Calculated properties

crystal	symmetry	case	functional	remark	result
the reaction CHCHCHCHCH* + O* → CHCHCCHCH* + OH* on Mo(110)	-	-	rev-vdW-DF2	not checked against measurements	reaction energy (each species adsorbed separately) 0.68 eV
the reaction Hf(N(CH3)2)(NH)* → Hf(N(CH3)2)N* + H* on Hf/N-terminated HfN(100)	-	-	r²SCAN+rVV10//rev-vdW-DF2	the same calculation in rev-vdW-DF2 missed its lab check; the program warned about an electronic state; the barrier may be too low, as DFT didn't follow the whole path	activation barrier from the adsorbed reactant 1.21 eV
Ni_2 on α-cristobalite SiO2(101) with 4.9 F/nm²	-	lowest-lying isomer found, unreacted with the support	HSE06+D3(BJ)//r²SCAN+rVV10	the same calculation in r2SCAN+rVV10 missed its lab check; rests on an intact structure that is metastable against reacting with the surface; the flat form isn't level	binding energy per atom against free atoms (positive if bound) 1.21 eV
amorphous InGaZnO4 with 6.9 OH/nm²	-	HfCl4 adsorbed on a full inhibitor layer of butanethiol (bound by BuSH + OH* → C4H9S* + H2O; 5.2 per nm²), less one molecule per cell,, surface cell area 1.16 nm², p = 10 Pa	transition-state theory on optB88-vdW//r²SCAN+rVV10	not checked against measurements; one patch of a glass that a learned potential made; the slab has a lower form; with estimated vibrations	log10 of the equilibrium fractional coverage by the intact molecule, ignoring reactions (250 °C) -5.7
monoclinic hafnium dioxide	-	Al(Hf)–H(i), lowest-energy configuration for each charge state	HSE06	not checked against measurements	relaxation volume (charge -2, Fermi level at the valence band top) -0.9 Å³; relaxation volume (charge -2, Fermi level at the conduction band bottom) -1.1 Å³; slope of the formation energy with tensile biaxial strain in the (001) plane (charge -2, Fermi level at the valence band top) 51 meV/%; slope of the formation energy with tensile strain under uniaxial stress along [100] (charge -2, Fermi level at the valence band top) -78 meV/%
reaction Ir(acac)(CO)2* + O* → Ir(acac)(CO)* + CO2* on Ir(111)	-	acac: acetylacetonate	optB88-vdW//rev-vdW-DF2	the same calculation in rev-vdW-DF2 missed its lab check; the saddle is only one stage's, and another may be higher; DFT didn't follow the whole path	activation barrier from the separately adsorbed reactants 1.56 eV
TaSi2 (tantalum disilicide)	P6_222	substitutional Ru on the Ta site at a stacking fault on the (0001) plane, R = 1/6[2-1-10]	r²SCAN	-	Bader charge of Ru (on the site nearest the fault plane) -0.56 e; distance from Ru to its nearest atom (on the site nearest the fault plane) 2.594 Å; Bader charge of Ru (far from the fault) -0.58 e; distance from Ru to its nearest atom (far from the fault) 2.567 Å; relaxation volume (far from the fault) -5.1 Å³
Al(111) + 0.9 Cl nm⁻² (terrace)	-	etch step *AlCl + *Cl → AlCl2(g) (the Al is an adatom, and takes Cl from the terrace), lateral cell area of 1.10 nm²	r²SCAN+rVV10	the saddle may be that of another motion	zero-point correction to the activation barrier 0.00 eV